| Compound | System | Theory | Remark | Result |
|---|---|---|---|---|
| polar orthorhombic Hf0.5Zr0.5O2 (space group 29) with cation-site La at 6.25% and compensating O vacancies on 1.56% of the O sublattice | (001) growth plane, 0% biaxial strain, disorder represented by a single quasi-random Hf15Zr15La2O63 supercell | LDA | not checked against measurements | average low-frequency dielectric constant at constant strain 23.7; static dielectric constant normal to the film at fixed strain 25.0; average high-frequency dielectric constant ε_∞ 5.29; static relative permittivity ε_r along the long axis a at constant strain 20.9; clamped static relative permittivity along b 25.1; static dielectric constant parallel to the polarization axis c at constant strain 25.0 |
| cation–anion co-doped tetragonal ZrO2 (P42/nmc) with Ga on 3.12% of cation sites and F on 1.56% of anion sites | zero pressure, one Zr31GaO63F SQS | r2SCAN | the same calculation in r2SCAN+rVV10 missed its lab check | average low-frequency dielectric constant at constant strain 55.4; lowest principal static dielectric constant at constant strain 17.9; middle eigenvalue of the static dielectric tensor at fixed strain 72.0; largest principal static dielectric constant at fixed strain 76.4 |